r2SCAN meta-GGA gives ordered Rb0.6Li0.4I in No. 71 (remark: without LO-TO splitting) a highest zone-center phonon of 304 cm⁻¹.
MACE-MPA-0 (machine-learned potential) gives chalcopyrite CdGeP2 in No. 122 a lowest optical phonon at the zone centre (negative if imaginary) of 56.41 cm⁻¹.
PET-MAD-S 1.6 (machine-learned potential) gives MoTi3CN in No. 38 a bulk modulus of 218 GPa.
HSE06 hybrid DFT predicts that Cs2KCu3As2 in No. 166 has a hole mass (harmonic mean over directions) of 1.060 m_e.
WC predicts that Ti3AlCN in P-3m1 has a density of states within about 0.4 eV of the Fermi level of 0.416 states/eV per atom.
r2SCAN+SOC gives Ga4AlN4As in No. 44 a formation energy of -0.58 eV per atom.
DFT-LDA predicts that thortveitite-type Sc2Ge2O7 in C2/m (-0.75% biaxial strain in the (100) plane) has a theoretical smallest direct gap of 4.491 eV.
TPSS predicts that ordered SrAl0.5In1.5 in No. 8 has a theoretical band gap of 0.00 eV.